r2SCAN+rVV10 predicts that orthorhombic Sn2S(010) [Cmcm] has a work function Φ of 5.67 eV.
r2SCAN meta-GGA predicts that MnP-type RuAs(011) has a work function Φ of 5.00 eV.
r2SCAN meta-GGA gives hexagonal MgNb2N3(11-20) [P63/mcm] a work function Φ of 3.36 eV.
r2SCAN+rVV10 predicts that tetragonal LaCu2In2(112) [P4/nmm] has a work function Φ of 3.95 eV.
r2SCAN+rVV10 gives cubic InBi(311) [Fm-3m] a work function Φ of 4.16 eV.
r2SCAN meta-GGA predicts that the (510) surface of Fe7Ni3 [C2/m] has a work function Φ of 4.78 eV.
r2SCAN+rVV10 gives monoclinic Gd5S7(101) [C2/m] a work function Φ of 3.94 eV.
r2SCAN meta-GGA predicts that cubic Nb6AlSb(201) [Pm-3] has a work function Φ of 4.00 eV.
r2SCAN meta-GGA gives the (110) surface of ZrPt8 [I4/mmm] a work function Φ of 5.39 eV.
r2SCAN+rVV10 gives orthorhombic Sr3Bi2O(150) [Cmcm] a work function Φ of 3.38 eV.
r2SCAN meta-GGA predicts that orthorhombic YNi4Ge2(201) [Pnma] (spin-restricted) has a work function Φ of 3.19 eV.
r2SCAN meta-GGA gives tetragonal Hf3Zr2Si4(210) [P41212] a work function Φ of 3.82 eV.
r2SCAN meta-GGA predicts that tetragonal MoPd7(114) [I4/mmm] has a work function Φ of 5.03 eV.
r2SCAN meta-GGA gives the (311) surface of YRh2 [Fd-3m] a work function Φ of 3.77 eV.
r2SCAN meta-GGA predicts that orthorhombic YMgCo2Ni2(100) [Imm2] has a work function Φ of 3.66 eV.
r2SCAN meta-GGA predicts that tetragonal Pt5Au4(411) [I4/mmm] has a work function Φ of 5.54 eV.